{"compound": "Ti4NbAl5", "space_group": "#8", "system": "substitutional cadmium on the aluminum site (Cd_Al) (next to 6 Al, 2 Nb and 4 Ti), 1 out of 15", "method": "r2SCAN", "density of states within about 0.4 eV of the Fermi level [states/eV per atom]": 0.713}
{"compound": "HfTiSe2Te2", "space_group": "#156", "system": "substitutional antimony on the tellurium site (Sb_Te) (site 1 of 4), 1 out of 12", "method": "HSEsol", "density of states within about 0.4 eV of the Fermi level [states/eV per atom]": 0.242}
{"compound": "CaMg2Cu2", "space_group": "#139", "system": "substitutional cobalt on the copper site (Co_Cu), 1 out of 10", "method": "r2SCAN", "density of states within about 0.4 eV of the Fermi level [states/eV per atom]": 0.482}
{"compound": "Sr4Zn2AlSi5", "space_group": "#187", "system": "substitutional gallium on the zinc site (Ga_Zn), 1 out of 6", "method": "OFR2", "remark": "doubtful: the cells may differ in a second way, such as a distortion that only some of them made, so their differences needn't come from the stated change", "density of states within about 0.4 eV of the Fermi level [states/eV per atom]": 0.369}